Computed values

Compound; Symmetry; System; Method; Remark; Result
ordered Ge0.3125Si0.6875; Cm; (001) face, terminated by a half layer of Ge over Si, from the bulk band edges; r2SCAN; -; E_vac − E_CBM 4.14 eV
C7H7ClCoN2O4; C2/c; -; r2SCAN+rVV10; -; "monolayer thickness between outermost atomic centers 9.98 Å; center-to-center distance between adjacent layers in the bulk 8.12 Å; min. interlayer contact length 2.31 Å"
α-quartz SiO2; P3221; Ga on Si's site next to Sn on Si's site; HSE06; "the host may rearrange around Ga_Si–Sn_Si(+1); shallow levels aren't counted"; highest stable q 1 e
α-Si3N4; P31c; Mn on Si's site, site 6c at 0.08 0.51 0; r2SCAN with HSE06 band edges; further charges may be stable; "number of unpaired electrons in the +1 charge state 2; number of unpaired electrons in the 0 charge state 3; number of unpaired electrons in the -1 charge state 4; number of unpaired electrons in the -2 charge state 5"
Al20PrV2; Fd-3m; neutral vacancy on the praseodymium sublattice, Pr-rich growth conditions; r2SCAN; -; "unrelaxed defect formation energy 2.82 eV; change in net magnetisation with 4f moments omitted 0.0 μB"
Mg2ZnIn; P4/mmm; (001) surface, ending in half a plane of In over Mg; r2SCAN; -; change in distance of the outermost In atoms from the slab midplane on relaxation -0.24 Å
La6MoO12; R-3; carbon-for-oxygen substitution, 18f (0.04, 0.18, 0.89); r2SCAN with HSE06 band edges; -; emission FWHM at 300 K for electron capture in charge state +3 0.75 eV
Y8CoIn3; P63mc; dilute Hf solute; r2SCAN; it replaces Y; "solution energy at the solubility limit 0.95 eV; volume change -9.7 Å³ per solute atom; magnetic moment m of the solute 0.1 μB"
beta-niobium oxynitride; -; (11-1) face, terminated by O over N, from the bulk band edges; r2SCAN; -; E_vac − E_CBM 4.70 eV
ordered inverse spinel zinc orthostannate; P4_122; vacancy on the zinc sublattice, on the 4a site, fractional coordinates 0, 0.22, 0; HSE06; -; "(+2/+1) charge transition level above the VBM 0.59 eV; (+2/+1) charge transition level below the CBM 2.72 eV; (-1/-2) charge transition level above the VBM 1.23 eV; (-1/-2) charge transition level below the CBM 2.09 eV"
Bi2Mg2Sr; P-3m1; strontium antisite on the magnesium site, under the most favorable growth conditions for the defect; r2SCAN+rVV10 with HSE06 band edges; -; energy of defect formation with the Fermi level at the gap centre 0.89 eV
Ca2O10Si2SnTi; P-1; lanthanum-for-calcium substitution; r2SCAN with HSE06 band edges; further charges may be stable; "(+1/0) charge transition level above the VBM 3.79 eV; (+1/0) charge transition level below the CBM 1.26 eV"
lithium tantalate (LiTaO3); -; F_i diffusion, rhombohedral, q=-1; RPA+ on HSE06's orbitals; this method missed its lab check; activation energy for 3D migration 0.59 eV
MgHg2Te3; Cc; Te vacancy, site 4a at 0.37 0.08 0.13; r2SCAN+rVV10 with HSE06 band edges; further charges may be stable; "(+2/0) charge transition level above the VBM 0.47 eV; (+2/0) charge transition level below the CBM 0.59 eV"
AgAuP3; C2/m; (010) surface, ending in half a plane of Ag over 2 P, from the bulk band edges; HSE06; -; E_vac − E_CBM 3.11 eV
Cu4InY; F-43m; (111) face, terminated by Y over Cu; r2SCAN; -; workfunction 2.92 eV